cubic SrO(100)/tetragonal SrBr2(001) interface / r2SCAN+rVV10 / W_sep: 0.306 J/m^2 / shortest interatomic distance across the interface: 2.33 Å / interfacial dipole energy: -1.07 eV
hexagonal TaB2(10-11)/orthorhombic ZrSi2(001) interface / r2SCAN+rVV10 / W_sep: 2.50 J/m^2 / shortest interatomic distance across the interface: 2.01 Å / work function difference (TaB2 minus ZrSi2): 0.0946 eV
cubic ZnSe(110)/cubic Ge(110) interface / r2SCAN+rVV10 / W_sep: 1.53 J/m^2 / shortest interatomic distance across the interface: 2.40 Å / interfacial dipole energy: -0.105 eV
Cr(110) on Ta2C(0001) (anti-CdI2 structure) / r2SCAN+rVV10 / W_sep: 5.35 J/m^2 / Wad (capped at 2γ_metal): 5.35 J/m^2 / interfacial separation: 2.31 Å
hexagonal PbI2(0001) [4H polytype]/hexagonal WSe2(0001) interface / r2SCAN+rVV10 / W_sep: 0.231 J/m^2 / shortest interatomic distance across the interface: 3.75 Å / interfacial dipole energy: -0.0266 eV
hexagonal Ru(10-10)/cubic BaO(100) interface / r2SCAN+rVV10 (remark: this method failed a lab check: work of separation) / W_sep: 1.22 J/m^2
Pm-3m SrTiO3(100) on F-43m GaP(100), fit 2 / r2SCAN+rVV10 / W_sep: 1.34 J/m^2 / shortest interatomic distance across the interface: 1.88 Å / interfacial dipole energy: -0.201 eV
monoclinic Al2O3(100)/tetragonal GeO2(100) interface / r2SCAN+rVV10 / W_sep: 0.850 J/m^2 / shortest interatomic distance across the interface: 1.79 Å / interfacial dipole energy: -1.07 eV
cubic ZnS(100)/tetragonal Cu2ZnGeS4(001) interface / r2SCAN+rVV10 / W_sep: 1.45 J/m^2 / shortest interatomic distance across the interface: 2.25 Å / interfacial dipole energy: 0.736 eV
Fm-3m BaO(100) on Immm RbO(011) / r2SCAN+rVV10 / W_sep: 0.356 J/m^2 / shortest interatomic distance across the interface: 2.91 Å / interfacial dipole energy: 0.924 eV
orthorhombic Sc2Te3(001)/orthorhombic Ag3PS4(100) interface / r2SCAN+rVV10 / W_sep: 0.542 J/m^2 / shortest interatomic distance across the interface: 2.63 Å / interfacial dipole energy: 0.878 eV
cubic LiBr(100)/tetragonal Ga2AsP(100) [zincblende (110)] interface, coincidence cell 2 / r2SCAN+rVV10 / W_sep: 0.402 J/m^2 / shortest interatomic distance across the interface: 2.63 Å / interfacial dipole energy: -0.748 eV
hexagonal Ti(10-10)/orthorhombic Rb2ZnCl4(011) interface / r2SCAN+rVV10 (remark: this method failed a lab check: work of separation) / W_sep: 1.49 J/m^2
orthorhombic ZnGeN2(010)/cubic GaP(100) interface / r2SCAN+rVV10 / W_sep: 1.98 J/m^2 / shortest interatomic distance across the interface: 1.88 Å / interfacial dipole energy: 0.702 eV
cubic Pt(111)/cubic Na(110) interface, coincidence cell 2 / r2SCAN+rVV10 / W_sep: 2.12 J/m^2 / shortest interatomic distance across the interface: 2.69 Å / work function difference (Pt minus Na): 2.91 eV
V(110)–YTaO4(010) interface / r2SCAN+rVV10 (remark: this method failed a lab check: a work of adhesion's change between two substrates) / W_sep: 2.06 J/m^2 / Wad (capped at 2γ_metal): 2.06 J/m^2 / equilibrium contact angle: 107 °
cubic Cu(100)/tetragonal VNi3(001) interface, coincidence cell 2 / r2SCAN+rVV10 / W_sep: 4.96 J/m^2 / shortest interatomic distance across the interface: 2.53 Å / work function difference (Cu minus VNi3): -0.199 eV
orthorhombic Y3Ge5(010)/orthorhombic Pd3B(010) interface / r2SCAN+rVV10 / W_sep: 2.86 J/m^2 / shortest interatomic distance across the interface: 2.41 Å / work function difference (Y3Ge5 minus Pd3B): -0.569 eV
rhombohedral SrSn2As2(0001)/trigonal MgI2(0001) interface / r2SCAN+rVV10 (remark: this method failed a lab check: work of separation) / W_sep: 0.226 J/m^2
P4/nmm LaOBr(001) on Fd-3m Si(100) / r2SCAN+rVV10 / W_sep: 0.521 J/m^2 / shortest interatomic distance across the interface: 2.57 Å / interfacial dipole energy: -0.503 eV
hexagonal WC(11-20)/orthorhombic NiSi(001) interface, coincidence cell 4 / r2SCAN+rVV10 / W_sep: 4.79 J/m^2 / shortest interatomic distance across the interface: 1.93 Å / work function difference (WC minus NiSi): 0.292 eV
rhombohedral PtCoO2(0001)/cubic LaMg(111) interface / r2SCAN+rVV10 / W_sep: 5.03 J/m^2 / shortest interatomic distance across the interface: 2.63 Å / work function difference (PtCoO2 minus LaMg): 2.82 eV
I4/mmm SrO2(001) on I4/mmm BaO2(001) / r2SCAN+rVV10 / W_sep: 0.434 J/m^2 / shortest interatomic distance across the interface: 2.56 Å / interfacial dipole energy: 0.0374 eV
cubic Al(110)/orthorhombic SrHfO3(001) interface, coincidence cell 3 / r2SCAN+rVV10 (remark: this method failed a lab check: work of separation) / W_sep: 1.90 J/m^2
cubic Ag(111)/orthorhombic NbB(001) interface, coincidence cell 2 / r2SCAN+rVV10 / W_sep: 2.29 J/m^2 / shortest interatomic distance across the interface: 2.32 Å / work function difference (Ag minus NbB): 1.02 eV
Fm-3m TaC(100) on R32 Ni3S2(10-11) / r2SCAN+rVV10 / W_sep: 1.49 J/m^2 / shortest interatomic distance across the interface: 1.84 Å / work function difference (TaC minus Ni3S2): -1.08 eV
cubic BaMoO3(110)/orthorhombic IrSi(010) interface / r2SCAN+rVV10 / W_sep: 1.83 J/m^2 / shortest interatomic distance across the interface: 1.67 Å / work function difference (BaMoO3 minus IrSi): -1.49 eV
W(110) (Im-3m)/orthorhombic YAlO3(001) interface, coincidence cell 3 / r2SCAN+rVV10 (remark: this method failed a lab check: work of separation) / W_sep: 1.92 J/m^2
trigonal MgCl2(0001)/orthorhombic MgB7(001) interface / r2SCAN+rVV10 / W_sep: 0.230 J/m^2 / shortest interatomic distance across the interface: 2.94 Å / interfacial dipole energy: -0.560 eV
bilayer NiSe2 / r2SCAN+rVV10 (remark: this method failed a lab check: work of separation) / work of separation W_sep: 0.431 J/m^2
W(110) on HfO2(110) (polar orthorhombic hafnia structure) / r2SCAN+rVV10 (remark: this method failed a lab check: a work of adhesion's change between two substrates) / W_sep: 2.00 J/m^2 / Wad (capped at 2γ_metal): 2.00 J/m^2 / equilibrium contact angle: 119 °
F-43m AlSb(110) on F-43m CdS(110) / r2SCAN+rVV10 / W_sep: 1.44 J/m^2 / shortest interatomic distance across the interface: 2.30 Å / interfacial dipole energy: 0.00945 eV